Computed values

r2SCAN+rVV10 predicts that Cs4PaS8Y3 in R-3m, #166 has an electrons per atom (filled shells, S 3p) of 4.9 and a band centre from the Fermi level (filled shells, S 3p) of -4.22 eV.
DFT (r2SCAN) gives CuNi15Zn4 in P4/mmm, #123 an electrons per atom (filled shells, Ni 3d) of 8.9, a band centre from the Fermi level (filled shells, Ni 3d) of -1.89 eV, an electrons per atom (filled shells, Cu 3d) of 9.7, a band centre from the Fermi level (filled shells, Cu 3d) of -3.16 eV, an electrons per atom (filled shells, Zn 3d) of 10 and a band centre from the Fermi level (filled shells, Zn 3d) of -7.29 eV.